DFT results

With r²SCAN with semicore states, we obtain for an O atom (bonded to 3 Ga at 1.80 to 1.94 Å) in In-Ga-Zn oxide (amorphous, 1:2:1 metal atomic ratio) (quenched structure 6, no defects) (remark: such values missed their lab check; a learned potential made the glass) a ¹⁷O NMR quadrupolar coupling parameter C_Q of 5.11 MHz.
With r²SCAN+rVV10//rev-vdW-DF2, we obtain for N2H4* decomposition to NH2NH* + H* over Mo(110) in the presence of coadsorbed ethylcyclopentadienyl (EtCp) at 2.3 nm⁻² (slab area 1.75 × 10⁻¹⁴ cm² per cell) (remark: the same calculation in rev-vdW-DF2 missed its lab check on clean surfaces' barriers) an intrinsic activation energy of the surface step, from the adsorbed reactant of 0.47 eV and a reverse reaction barrier with respect to separately adsorbed products of 1.91 eV.